HSE06 hybrid DFT run on Ti3Ir2NiGa2Al in Amm2 finished: formation energy = -0.90 eV per atom
SevenNet-0 (machine-learned potential) run on ZrNb2Si2C5 in P3m1 finished: formation energy = -0.07 eV per atom